Relaxed structures from a DFT study of interstitial O near the interface of Hf0.5Zr0.5O2/SiO2 on Si(001)

They can include metastable forms and reference structures, such as a clean host or a free molecule. Learned potentials proposed many of the starting structures, and made any amorphous part.

A periodic cell (H8Hf34O261Si244Zr32, charge -2), relaxed in HSE06:
579
Lattice="10.8885 10.8885 0 -10.8885 10.8885 0 1.0861 -0.355 38.0228" pbc="T T T"
O -8.037 13.619 0.218
O 2.854 13.619 0.194
O -2.573 8.114 0.251
Si -1.436 9.273 0.271
Si -6.862 14.746 0.316
Si 4.03 14.745 0.3
O -2.568 19.005 0.259
Si -1.42 20.153 0.291
Si 2.002 7.063 0.39
Si -6.781 9.402 0.447
Si 4.112 9.397 0.447
Si 1.596 12.615 0.433
Si 2.014 17.943 0.367
Si 1.59 1.734 0.466
Si -3.695 6.975 0.514
Si -3.683 17.857 0.515
Si -1.71 3.574 0.644
Si -3.388 12.687 0.585
Si 7.504 12.683 0.598
Si -1.713 14.464 0.631
Si 0.24 8.159 1.556
Si 2.833 10.949 1.639
Si 0.253 19.031 1.558
Si 3.021 5.471 1.738
Si -8.058 10.947 1.65
Si -2.41 10.911 1.727
Si 8.487 10.907 1.736
Si -5.215 13.675 1.679
Si 5.672 13.677 1.677
Si 3.025 16.356 1.727
Si -2.582 5.39 1.818
Si -5.256 8.2 1.767
Si 5.638 8.194 1.764
Si -2.576 16.273 1.821
Si 0.096 2.77 1.895
Si 0.1 13.652 1.866
Si -1.102 6.802 3.005
Si -9.359 9.531 3.014
Si 1.528 9.54 3.007
Si -6.614 12.274 2.998
Si 4.273 12.274 2.992
Si -1.096 17.683 3.007
Si 1.56 4.169 3.091
Si -6.551 6.805 3.138
Si 4.34 6.807 3.141
Si -3.855 9.579 3.061
Si 7.036 9.574 3.061
Si 1.559 15.051 3.073
Si -1.109 1.294 3.217
Si -3.966 4.113 3.174
Si -1.107 12.185 3.202
Si -3.963 14.999 3.175
Si -7.977 8.193 4.4
Si -2.483 8.172 4.379
Si 2.91 8.198 4.394
Si -5.257 10.922 4.399
Si 5.631 10.92 4.393
Si -7.959 13.636 4.393
Si -2.538 13.6 4.448
Si 2.927 13.635 4.384
Si 0.215 16.378 4.449
Si -2.479 19.055 4.379
Si -2.544 2.713 4.452
Si -5.248 5.474 4.546
Si 0.21 5.501 4.454
Si 5.643 5.473 4.547
Si -10.63 10.836 4.508
Si 0.258 10.843 4.501
Si -1.157 4.099 5.78
Si 4.254 4.088 5.814
Si -3.832 6.842 5.809
Si 7.06 6.84 5.811
Si 1.569 6.856 5.788
Si -6.602 9.548 5.77
Si -1.149 9.505 5.8
Si 4.285 9.55 5.766
Si -9.281 12.264 5.795
Si -3.904 12.258 5.79
Si 1.606 12.267 5.791
Si 6.979 12.256 5.789
Si -1.154 14.983 5.78
Si 4.249 14.975 5.808
Si 1.568 17.735 5.788
Si -1.151 20.387 5.804
Si 0.213 2.734 7.134
Si 2.912 5.483 7.14
Si -5.225 8.197 7.143
Si 5.662 8.197 7.14
Si -2.52 10.894 7.119
Si 8.363 10.889 7.117
Si -5.248 13.624 7.148
Si 0.215 13.622 7.137
Si 5.633 13.623 7.142
Si 2.91 16.365 7.142
Si -2.497 5.456 7.168
Si 0.209 8.169 7.17
Si -7.935 10.911 7.167
Si 2.951 10.914 7.162
Si -2.494 16.342 7.169
Si 0.207 19.048 7.172
Si -1.173 1.367 8.473
Si -3.893 4.088 8.494
Si 1.562 4.124 8.486
Si -6.593 6.814 8.493
Si -1.143 6.815 8.535
Si 4.298 6.818 8.495
Si -9.315 9.532 8.499
Si 1.573 9.54 8.502
Si -3.855 9.553 8.501
Si 7.027 9.552 8.503
Si -6.571 12.272 8.528
Si -1.17 12.259 8.481
Si 4.313 12.272 8.526
Si -3.886 14.978 8.504
Si 1.561 15.008 8.494
Si -1.143 17.698 8.542
Si 2.956 2.796 9.831
Si 0.171 10.878 9.833
Si 11.057 10.872 9.823
Si 8.342 13.6 9.847
Si 2.954 13.678 9.838
Si -5.24 5.451 9.861
Si 0.212 5.451 9.88
Si 5.653 5.455 9.865
Si -7.934 8.186 9.86
Si -2.517 8.184 9.877
Si 2.956 8.193 9.859
Si 8.365 8.182 9.878
Si -5.184 10.917 9.868
Si 5.693 10.917 9.87
Si -2.536 13.607 9.862
Si 0.213 16.334 9.89
Si 1.563 1.388 11.055
Si 1.564 12.277 11.076
Si -1.209 4.094 11.177
Si -3.895 6.821 11.214
Si 1.587 6.832 11.211
Si 6.991 6.825 11.226
Si -6.519 9.533 11.191
Si 4.359 9.542 11.203
Si -1.201 14.985 11.206
Si 1.589 17.713 11.218
Si 4.318 4.113 11.268
Si -1.18 9.546 11.264
Si 9.704 9.544 11.259
Si -3.857 12.254 11.288
Si 7.025 12.251 11.284
Si 4.318 14.997 11.268
Si 0.161 2.659 12.401
Si -7.904 10.989 12.37
Si 2.971 10.984 12.403
Si 0.178 13.552 12.437
Si -2.546 5.469 12.565
Si 2.966 5.528 12.596
Si -5.195 8.179 12.633
Si 0.223 8.181 12.575
Si 5.686 8.188 12.639
Si -2.545 16.369 12.587
Si 2.972 16.408 12.604
Si 0.219 19.069 12.569
Si -2.554 10.856 12.697
Si 8.327 10.852 12.692
Si -5.208 13.628 12.655
Si 5.679 13.625 12.656
Si 1.515 4.05 13.662
Si -9.202 9.617 13.693
Si 1.671 9.613 13.739
Si 1.535 14.943 13.709
Si -1.156 6.823 13.921
Si -6.61 12.209 13.916
Si -1.098 12.217 13.924
Si 4.279 12.215 13.93
Si 9.783 12.22 13.903
Si -1.152 17.727 13.947
Si -6.615 6.907 14.046
Si 4.253 6.928 14.048
Si -3.876 15.02 14.025
Si 7.022 15.015 14.014
Si -3.878 9.484 14.151
Si 7.011 9.485 14.161
Si 2.607 2.537 15.022
Si 0.048 5.18 15.046
Si 0.57 0.19 15.104
Si 2.625 13.423 15.074
Si 0.05 16.081 15.069
Si -2.164 2.966 15.183
Si -7.604 8.767 15.166
Si 3.285 8.787 15.212
Si -5.795 10.404 15.216
Si 5.101 10.414 15.227
Si 0.567 11.08 15.162
Si -2.162 13.862 15.181
Si -5.014 5.754 15.332
Si 5.853 5.774 15.318
Si -2.634 7.852 15.468
Si 8.248 7.859 15.502
O 1.559 1.405 15.564
O -1.044 4.082 15.637
O 1.565 12.295 15.586
O -1.05 14.984 15.643
O 7.065 6.772 15.748
O -3.816 6.774 15.754
H 0.846 5.801 16.122
H 0.827 16.696 16.165
O 3.017 3.426 16.315
O 3.041 14.233 16.412
O -2.707 13.09 16.505
O 8.159 13.093 16.506
O 0.294 21.095 16.462
O 0.335 10.261 16.559
H -5.527 10.826 16.619
H 5.376 10.839 16.628
O 2.468 19.494 16.6
O 5.128 5.426 16.727
O 2.51 8.673 16.677
O 5.191 16.241 16.744
O -1.954 8.107 16.941
O -2.013 18.986 17.005
Si 1.275 20.226 17.443
Si 1.309 9.382 17.538
Si 2.576 3.429 17.875
O -4.394 14.461 17.87
O 1.074 4.04 18.047
O -0.828 5.937 17.968
Si -3.013 13.624 18.008
Si 7.887 13.585 18.031
Si 2.588 14.291 17.969
O 6.461 14.353 17.982
O -0.866 16.828 18.021
Si 5.324 4.652 18.127
O 1.074 14.908 18.081
Si -1.076 7.521 18.194
O 0.362 8.261 18.203
Si 5.344 15.507 18.173
Si -1.096 18.415 18.24
O 0.346 19.134 18.169
O -1.653 3.508 18.444
O -8.27 12.794 18.358
O -8.929 10.277 18.544
O -1.648 14.385 18.468
O 3.831 4.188 18.588
Si -0.383 4.522 18.64
O 2.657 12.805 18.567
O 3.836 15.102 18.633
O 1.995 10.282 18.685
Si -0.382 15.408 18.666
O 7.616 12.338 18.989
O -3.413 12.42 18.965
O -4.911 5.548 19.329
O 5.925 5.568 19.311
Si -8.832 11.669 19.35
Si 2.083 11.662 19.543
O -1.835 7.742 19.62
O -1.774 18.706 19.704
O 0.566 1.276 19.791
O -4.166 10.073 19.881
O 0.581 12.148 19.918
O 6.732 10.072 20.011
O -0.182 4.722 20.212
Si -3.343 11.427 20.232
O -0.171 15.634 20.231
Si 7.625 11.41 20.307
O -1.747 11.156 20.424
O 9.213 11.085 20.549
O -7.888 11.52 20.626
Si -4.512 16.092 20.832
Si -4.504 5.174 20.865
O 2.967 11.491 20.869
Si -0.38 1.003 21.059
O -3.065 4.493 21.089
O -6.741 8.148 21.072
Si -0.497 11.913 21.076
O -3.064 15.443 21.075
Si -1.646 7.962 21.231
Hf -4.874 8.754 21.161
Hf 6.013 8.819 21.347
Si -1.663 18.909 21.323
O 6.369 6.673 21.525
O -5.596 15.041 21.457
O 5.267 15.042 21.47
O 3.198 16.624 21.525
O -4.517 6.633 21.576
O -0.467 8.919 21.592
O -3.842 12.072 21.612
O 3.314 5.792 21.711
O 7.133 12.101 21.664
Zr -1.182 4.445 21.847
O -0.55 19.876 21.835
O -0.783 2.361 21.909
O 4.17 8.26 21.924
O -0.856 13.3 21.898
Zr -1.179 15.345 21.854
O -2.994 8.516 21.999
Si 3.181 18.168 22.034
O 1.695 18.729 22.02
O 2.807 3.209 22.085
O -1.518 6.548 22.063
O 7.853 8.568 22.089
O -1.554 17.475 22.113
Si 3.895 4.372 22.207
O 1.589 7.683 22.209
O 2.856 14.041 22.188
Si 3.848 15.302 22.172
O 0.484 0.319 22.26
Si 3.06 7.204 22.435
O 0.124 11.156 22.361
Hf -7.904 11.979 22.537
O -5.33 10.012 22.595
O 5.441 10.285 22.615
Hf 3.167 11.942 22.798
O 0.396 4.758 23.16
Zr 0.719 9.229 23.162
O 0.397 15.683 23.158
Zr 0.877 20.109 23.164
O 2.618 9.98 23.299
O -8.101 10.057 23.265
Zr -3.281 6.696 23.394
O -6.184 12.526 23.426
Zr -3.315 17.527 23.392
Hf -4.334 11.696 23.503
Hf 6.61 11.767 23.565
O 4.905 12.828 23.601
O 3.703 18.234 23.615
O 1.602 12.7 23.731
O 1.647 1.87 23.798
O -4.418 5.054 23.839
O 3.794 15.579 23.819
O 3.878 4.532 23.87
O -2.037 15.748 23.944
O -4.435 15.903 23.881
Hf -0.388 1.581 23.976
O -2.027 4.872 23.956
Hf -0.454 12.419 23.985
O -2.468 12.811 24.03
O 8.45 12.885 24.032
O 3.39 7.2 24.095
O 5.894 7.616 24.108
Hf 1.87 3.859 24.215
Zr 4.465 9.219 24.192
Hf 1.859 14.709 24.187
O -4.86 7.652 24.289
Zr -6.368 9.287 24.292
Zr -0.415 6.015 24.737
O 0.633 7.849 24.72
Zr -0.463 16.905 24.737
O 0.652 18.701 24.678
O -2.026 7.427 24.793
O -0.17 10.629 24.78
O 10.735 10.673 24.769
O -2.14 18.312 24.837
O 6.293 10.167 24.92
O -4.542 10.198 24.973
Hf 5.039 16.847 24.971
Hf 5.037 5.917 25.075
O 3.752 11.203 25.123
Zr -3.425 14.486 25.061
Zr 7.512 14.539 25.068
O 0.114 3.059 25.309
O -4.481 12.741 25.307
O 0.121 13.943 25.281
O 1.447 5.507 25.432
O -6.997 11.066 25.407
O 1.372 16.331 25.469
O 6.599 12.581 25.555
Zr -6.448 13.05 25.777
Zr 4.557 13.1 25.775
O -7.43 8.617 25.897
O 2.719 13.908 25.908
O 5.569 14.915 25.912
O 2.659 3.082 25.953
Hf 2.164 7.325 26.095
O 3.725 8.776 26.083
O -5.339 14.956 26.069
Hf 2.039 18.127 26.205
O -4.075 6.186 26.357
O 6.713 6.31 26.379
O -2.164 9.677 26.488
O 3.723 16.928 26.517
O -0.969 5.918 26.636
O 3.767 6.067 26.599
O 8.731 9.729 26.555
O -1.026 16.904 26.651
Hf -2.417 7.496 26.827
Hf -0.339 10.416 26.821
Hf 10.651 10.477 26.85
Zr 6.968 10.64 26.768
Hf 8.352 7.561 26.857
Zr -4.074 10.35 26.934
O 1.503 11.682 26.938
O 1.555 0.756 27.013
O -2.906 3.695 26.975
O 1.312 9.133 26.952
Zr 3.054 10.485 26.979
O -2.925 14.611 26.955
O -0.914 1.463 27.128
Zr -7.733 10.306 27.139
O -0.928 12.334 27.087
O 1.28 19.965 27.072
Hf 0.98 2.68 27.223
Hf 0.917 13.602 27.19
O 4.699 11.83 27.417
O 6.6 8.86 27.645
O -6.383 12.233 27.563
O -5.863 9.622 27.685
O -3.768 8.56 27.879
Zr -4.319 4.953 27.957
Zr -4.408 15.821 27.952
O 1.882 6.862 28.117
O -0.811 7.844 28.102
O -3.671 11.963 28.119
O 7.288 12.011 28.229
O 1.877 17.695 28.202
O -0.93 18.757 28.179
O -0.474 3.872 28.292
O -0.531 14.761 28.26
O 2.225 3.794 28.422
Hf -2.069 13.324 28.4
O 2.245 14.621 28.385
Hf 8.896 13.381 28.465
O 4.935 14.585 28.488
Zr 3.412 16.304 28.548
Zr 3.416 5.482 28.616
O -2.73 6.032 28.63
O -2.835 17.019 28.6
O 4.882 3.898 28.691
Hf -0.806 5.818 28.826
Hf -0.911 16.712 28.844
O -5.675 6.445 28.855
O 5.22 6.527 28.91
O -0.273 10.303 28.921
O 10.587 10.327 28.948
O 2.812 9.703 28.968
Zr 0.866 8.507 29.066
Zr 0.78 19.404 29.148
O -8.216 9.767 29.178
Zr 5.615 12.773 29.247
Hf -5.216 8.421 29.315
Zr -5.338 12.757 29.278
O 0.888 1.872 29.514
Hf 5.804 8.401 29.47
O 0.901 12.735 29.459
O -3.624 14.284 29.451
O 7.29 14.31 29.488
O 5.417 10.519 29.741
O -5.427 10.736 29.979
O 3.742 12.409 29.973
O -7.201 12.492 30.085
O 0.218 6.935 30.245
Hf 2.309 3.019 30.306
O -1.681 12.715 30.301
Hf 2.342 13.831 30.284
O 0.159 17.78 30.265
O 9.214 12.735 30.368
O 2.936 15.951 30.436
O 2.829 5.161 30.485
O 7.397 8.222 30.489
O -3.664 8.255 30.466
Hf 3.615 10.389 30.612
Zr -0.038 11.361 30.637
Hf -7.238 10.475 30.724
Zr 10.857 11.367 30.694
O -1.334 4.63 30.865
O -1.355 15.513 30.853
O -6.451 8.548 30.996
O 4.452 8.524 31.012
O 0.892 9.374 30.979
O 0.716 20.233 31.05
O 5.83 13.408 31.337
O -5.069 13.468 31.38
Zr -3.013 14.126 31.456
Zr 7.904 14.129 31.481
O 1.971 11.753 31.692
O 1.055 14.586 31.727
O 1.917 0.812 31.77
O 1.04 3.71 31.81
Si -3.245 8.442 31.985
Si -0.329 4.512 32.105
Si 7.706 8.426 32.055
Si -0.317 15.367 32.069
O 3.468 3.433 32.191
O -3.801 4.946 32.189
O -1.765 7.898 32.226
Hf 0.218 7.881 32.21
O 3.482 14.257 32.175
O -3.795 15.846 32.198
O 2.395 18.099 32.325
Hf 0.232 18.713 32.272
O 2.383 7.247 32.374
O -3.453 9.977 32.438
O 7.477 9.978 32.422
O -1.023 11.002 32.373
O 9.875 11.069 32.443
O -1.748 18.722 32.367
Zr 2.512 16.077 32.538
Zr 2.478 5.219 32.572
Si -6.1 13.53 32.623
Si 4.822 13.495 32.609
O -3.074 12.62 32.724
O 0.299 5.844 32.753
O 3.214 9.858 32.803
O 7.774 12.627 32.766
O 0.329 16.672 32.753
O -4.396 7.612 32.887
O 6.5 7.623 32.879
O -7.655 9.852 32.866
Hf -6.803 7.96 32.987
Hf 4.058 7.974 33.041
Si -2.493 11.15 33.015
Si 8.394 11.172 33.047
O 4.265 12.017 33.012
O -6.678 12.051 33.015
O 4.739 16.838 33.035
O 4.742 5.98 33.072
Si -8.17 11.362 33.149
Si 2.75 11.38 33.084
O -1.115 3.606 33.231
Si -4.505 5.961 33.191
Si 6.387 5.969 33.202
O -1.084 14.456 33.201
O 0.261 8.724 34.026
O -5.493 14.226 33.976
O 5.419 14.21 33.955
O 0.304 19.605 34.055
O 1.927 11.689 34.408
O 1.913 0.776 34.481
O 2.422 5.255 34.541
O 2.446 16.12 34.506
O -3.701 5.843 34.616
O -2.634 10.988 34.648
O -3.69 16.758 34.623
O 8.226 10.971 34.671
Si -0.894 14.331 34.845
Si -0.905 3.447 34.872
O 3.427 7.669 34.93
O 3.444 18.532 34.887
O 0.617 2.895 35.24
O 0.624 13.775 35.227
O -1.268 4.91 35.45
O -1.634 7.462 35.37
O -2.088 13.412 35.394
O 8.8 13.397 35.41
O -1.251 15.801 35.406
O -1.604 18.352 35.396
O 3.474 2.542 35.492
Si 2.45 6.516 35.542
Si -0.147 8.155 35.457
Si 1.958 12.842 35.549
O 3.482 13.435 35.465
Si -5.792 13.697 35.49
Si 5.103 13.699 35.475
Si 2.481 17.382 35.512
Si -0.111 19.029 35.482
Si 1.946 1.96 35.587
Si -2.416 6.065 35.586
O -4.69 12.487 35.641
Si -2.394 16.954 35.583
Si 7.8 12.147 35.681
Si -3.08 12.154 35.661
O 6.193 12.485 35.653
O 0.948 7.04 35.864
O 0.976 17.896 35.86
O -0.115 9.243 36.706
O -5.463 14.697 36.745
O 5.427 14.703 36.728
O -0.072 20.114 36.729
O 2.876 5.935 37.009
O 1.883 12.136 37.013
O 2.915 16.81 36.983
O 1.86 1.271 37.056
O -3.048 6.022 37.088
O -3.016 16.891 37.089
O -2.75 11.689 37.17
O 8.132 11.682 37.188
H -0.127 3.648 37.347
H -5.045 9.625 37.266
H 5.844 9.611 37.26
H -0.141 14.548 37.333
O -6.782 7.922 38.005
O 4.108 7.915 38.015
